Computed values

| formula | symmetry | system | theory | remark | result |
|---|---|---|---|---|---|
| Sn$_{2}$CuAu | - | (10-10) film, around 7 angstroms thick, outermost tin swapped out for antimony | GGA-PBEsol | - | electronic density of states near the Fermi level (within about 0.2 eV) 0.419 states/eV per atom |
| (10-10)-oriented NiPdSi surface | P-62m | thickness t = 21.3 Å | GGA-PBE | - | electronic density of states near the Fermi level (within about 0.2 eV) 0.294 states/eV per atom |
| (10-10)-oriented hcp metallic silver surface | P6$_{3}$/mmc | thickness t = 7.4 Å | SCC-DFTB (tight binding) | - | electronic density of states near the Fermi level (within about 0.2 eV) 0.349 states/eV per atom |
| niobium(IV) sulfide (NbS$_{2}$) | P6$_{3}$mc | sheet, 4 ML | PBE+D3(BJ) | - | electronic density of states near the Fermi level (within about 0.2 eV) 0.569 states/eV per atom |
| (010)-oriented ordered Zr$_{0.5}$Ti$_{0.5}$C surface | Pmmn | thickness t = 4.6 Å | GGA-PBE | doubtful | electronic density of states near the Fermi level (within about 0.2 eV) 0.146 states/eV per atom |
| (11-20)-oriented Ru$_{2}$N surface | R-3m | thickness t = 6.8 Å | GGA-PBEsol | - | electronic density of states near the Fermi level (within about 0.2 eV) 1.111 states/eV per atom |
| ordered Ta$_{0.5}$Nb$_{0.5}$Ga$_{3}$ | C2/m | - | GGA-PBE | - | electronic density of states near the Fermi level (within about 0.2 eV) 0.179 states/eV per atom; Voigt–Reuss–Hill shear modulus 84.28 GPa; E$_{VRH}$ 207.2 GPa |
| (001)-oriented C54-titanium disilicide surface | - | thickness t = 6.4 Å | GGA-PBEsol | - | electronic density of states near the Fermi level (within about 0.2 eV) 0.875 states/eV per atom |
| (11-20)-oriented Zr$_{4}$C$_{3}$N surface | R-3m | thickness t = 8.3 Å | GGA-PBE | - | electronic density of states near the Fermi level (within about 0.2 eV) 0.296 states/eV per atom |
| (100)-oriented Co$_{5}$Fe$_{2}$ surface | C2/m | thickness t = 12.2 Å | GGA-PBEsol | - | electronic density of states near the Fermi level (within about 0.2 eV) 0.917 states/eV per atom; spin polarization ratio near the Fermi energy -61.98 %; largest single-site spin moment (m$_{max}$) 2.790 μB |
| elemental tin (Sn) | P6$_{3}$/mmc | (0001)-oriented surface, 15.3 Å slab, dangling bonds saturated with H | GGA-PBE | doubtful | electronic density of states near the Fermi level (within about 0.2 eV) 0.024 states/eV per atom |
| (001)-oriented Ag$_{2}$Sc surface | I4/mmm | thickness t = 13.5 Å | LDA | - | electronic density of states near the Fermi level (within about 0.2 eV) 0.791 states/eV per atom |
| (110)-oriented ordered W$_{0.5}$Mo$_{0.5}$GeSi surface | C2/m | thickness t = 6.1 Å | GGA-PBE | - | electronic density of states near the Fermi level (within about 0.2 eV) 0.676 states/eV per atom |
| B2 FeRh | Pm-3m | (110) surface, 10.5 Å film | PW91 | - | electronic density of states near the Fermi level (within about 0.2 eV) 0.898 states/eV per atom; spin polarization ratio near the Fermi energy -62.67 %; largest single-site spin moment (m$_{max}$) 3.213 μB |
| TiHf$_{2}$CN$_{2}$ | Imm2 | - | r²SCAN | - | electronic density of states near the Fermi level (within about 0.2 eV) 0.311 states/eV per atom |
| ordered CrP$_{0.5}$As$_{0.5}$ | Pmn2$_{1}$ | - | GGA-PBEsol | - | electronic density of states near the Fermi level (within about 0.2 eV) 0.911 states/eV per atom; Voigt–Reuss–Hill shear modulus 121.2 GPa; E$_{VRH}$ 301.1 GPa; Poisson's ratio (Hill) 0.242; aggregate compressional wave velocity V$_{P}$ 7.212 km s⁻¹; speed of sound (shear waves, polycrystal) 4.205 km s⁻¹ |
| (100)-oriented WHfTe$_{8}$ surface | P422 | thickness t = 13.0 Å | GGA-PBE | - | electronic density of states near the Fermi level (within about 0.2 eV) 0.566 states/eV per atom |
| BaTiNi2Sb2 | R3m | - | GGA-PBE | - | electronic density of states near the Fermi level (within about 0.2 eV) 0.434 states/eV per atom |
| (100)-oriented monoclinic tungsten diphosphide surface | - | thickness t = 14.9 Å | r²SCAN | - | electronic density of states near the Fermi level (within about 0.2 eV) 0.404 states/eV per atom |
| (101)-oriented Mn$_{2}$LaSi$_{2}$ surface | I4/mmm | thickness t = 11.1 Å | GGA-PBEsol | - | electronic density of states near the Fermi level (within about 0.2 eV) 0.776 states/eV per atom; spin polarization ratio near the Fermi energy -7.14 %; largest single-site spin moment (m$_{max}$) 2.583 μB |
| (001)-oriented Sn$_{4}$Pt surface | Ccce | thickness t = 12.8 Å | GGA-PBE | - | electronic density of states near the Fermi level (within about 0.2 eV) 0.466 states/eV per atom |
| (001)-oriented Sn$_{2}$AgLi$_{2}$ surface | I4$_{1}$/amd | thickness t = 9.9 Å | GGA-PBEsol | - | electronic density of states near the Fermi level (within about 0.2 eV) 0.524 states/eV per atom |
| Ni2Cu5 | C2/m | (100) surface, 12.3 Å film | GGA-PBE | - | electronic density of states near the Fermi level (within about 0.2 eV) 0.612 states/eV per atom |
| (0001)-oriented Ga$_{2}$Li$_{3}$ surface | R-3m | thickness t = 4.6 Å | LDA | - | electronic density of states near the Fermi level (within about 0.2 eV) 0.511 states/eV per atom |